At the WC level, a rock-salt zirconium nitride(110) slab in Fm3̄m, #225 (9.7 Å film) (remark: doubtful: it includes the strain energy of another functional's geometry) shows a γ_surf of 2.82 J m⁻². At the DFT (PBE) level, the (100) surface of GaAlN2 in Pmn21 (7.9 Å film) shows a γ_surf of 1.91 J m⁻². At the revPBE level, the (11-20) surface of Al2PAs in R3m (17.8 Å film) (remark: doubtful: it includes the strain energy of another functional's geometry) shows a γ_surf of 0.69 J m⁻². At the PET-OMAD-S (machine-learned potential) level, an ordered Zr₀.₅Hf₀.₅Si(010) slab in P2₁/m, #11 (5.6 Å film) shows a γ_surf of 1.97 J m⁻². At the DFT (PBEsol) level, the (10-10) surface of Ti2CrN3 in P-3m1 (5.1 Å film) shows a γ_surf of 2.69 J m⁻². According to MACE-MPA-0+D3(BJ) (machine-learned potential), a ZrSnO₄(001) slab in I4₁/amd, #141 (3.4 Å film) has a γ_surf of 1.60 J m⁻². At the r2SCAN+D3(BJ) level, the (112̄0) face of alpha-alane (aluminum hydride) (6.7 Å film) (remark: doubtful: it includes the strain energy of another functional's geometry) shows a γ_surf of 0.79 J m⁻². At the DFT (PBEsol) level, an AgAuSn(100) slab in I4mm, #107 (5.5 Å film) shows a γ_surf of 0.84 J m⁻². At the DFT (PBEsol) level, a rock-salt strontium oxide(110) slab in Fm3̄m, #225 (3.6 Å film) shows a γ_surf of 0.96 J m⁻². At the PET-OMat-S (machine-learned potential) level, a NaCl-type potassium hydride(110) slab (7.9 Å film) shows a γ_surf of 0.27 J m⁻². According to DFT (PBE), an alpha-cristobalite silica(001) slab in P4₃2₁2, #96 (8.8 Å film) has a γ_surf of 1.91 J m⁻². In experiments on SiO2 (amorphous), the mean surface energy is 0.26 J/m² (296 K, total surface energy, anhydrous, heat of solution). At the DFT (PBE) level, a Mo₂CoS₄(001) slab in C2/m, #12 (10.8 Å film) shows a γ_surf of 1.75 J m⁻². At the PET-MAD-S 1.6 (machine-learned potential) level, an YSc₄N₅(001) slab in I4/m, #87 (4.6 Å film) shows a γ_surf of 1.20 J m⁻². According to MACE-MPA-0 (machine-learned potential), a CoPtGe₂(100) slab in Pmn2₁, #31 (7.2 Å film) has a γ_surf of 1.39 J m⁻². According to DFT (PBE), the (11-20) surface of ZnSiN2 in R3m (9.3 Å film) has a γ_surf of 0.92 J m⁻². According to DFT (PBEsol), the (001) face of monteponite (cadmium oxide) (16.7 Å film) (remark: doubtful: it includes the strain energy of another functional's geometry) has a γ_surf of 0.76 J m⁻². Measurements on CdO (Fm-3m) find a mean surface energy of 0.5 J/m² (rough surface enthalpy from heat of dissolution of powder, heat of solution calorimetry). At the r2SCAN meta-GGA level, a titanium monosilicide(010) slab in Cmmm, #65 (10.3 Å film) (remark: doubtful: it includes the strain energy of another functional's geometry) shows a γ_surf of 1.16 J m⁻². According to DFT-LDA, an ordered In₀.₅Ga₀.₅Sb(112̄0) slab in P3m1, #156 (9.1 Å film) (remark: doubtful: it includes the strain energy of another functional's geometry) has a γ_surf of 0.47 J m⁻². According to PW91, a PtNiSiGe(100) slab in P2₁, #4 (10.8 Å film) (remark: doubtful: it includes the strain energy of another functional's geometry) has a γ_surf of 1.56 J m⁻². According to DFT (PBE), the (100) surface of Cd5Se4Te in I-4m2 (8.9 Å film) has a γ_surf of 0.24 J m⁻². At the RPBE level, a rhodium(III) oxide(0001) slab in R3̄c, #167 (7.0 Å film) (remark: doubtful: it includes the strain energy of another functional's geometry) shows a γ_surf of 0.92 J m⁻². According to DFT (PBEsol), a NaCl-type lutetium monosulfide(001) slab (13.3 Å film) has a γ_surf of 0.66 J m⁻². According to vdW-DF-cx, the (11-20) surface of delta′-NbN in P63/mmc (6.0 Å film) (remark: doubtful: it includes the strain energy of another functional's geometry) has a γ_surf of 3.17 J m⁻². According to PET-OMAD-S (machine-learned potential), the (001) surface of PtPdSe4 in P21/c (11.8 Å film) has a γ_surf of 0.63 J m⁻². According to vdW-DF2, the (10-10) surface of Pt2Si in P-62m (5.6 Å film) (remark: doubtful: it includes the strain energy of another functional's geometry) has a γ_surf of 1.09 J m⁻². At the DFT (PBEsol) level, a HgZnSSe(112̄0) slab in R3m, #160 (12.2 Å film) shows a γ_surf of 0.31 J m⁻². At the MACE-MPA-0 (machine-learned potential) level, the (100) surface of TaV in Cmmm (4.8 Å film) shows a γ_surf of 2.46 J m⁻². At the DFT (PBE) level, a CoPd(112̄0) slab in P6̄m2, #187 (9.3 Å film) (remark: doubtful: it includes the strain energy of another functional's geometry) shows a γ_surf of 1.88 J m⁻². At the r2SCAN meta-GGA level, an ordered MnGa₀.₅Al₀.₅(110) slab in Pmmm, #47 (10.9 Å film) (remark: doubtful: it includes the strain energy of another functional's geometry) shows a γ_surf of 1.39 J m⁻². According to DFT (PBEsol), the (11-20) surface of AuCuSn2 in P-3m1 (4.3 Å film) (remark: doubtful: it includes the strain energy of another functional's geometry) has a γ_surf of 0.80 J m⁻². At the DFT (PBE) level, an Au₄Cu(001) slab in C2/m, #12 (11.7 Å film) shows a γ_surf of 0.73 J m⁻². In experiments on Cu0.2Au0.8 (alloy), the mean surface energy is 1.14 J/m² (1123 K). According to WC, a La₂YLuO₆(112̄0) slab in P3m1, #156 (3.8 Å film) (remark: doubtful: it includes the strain energy of another functional's geometry) has a γ_surf of 1.12 J m⁻².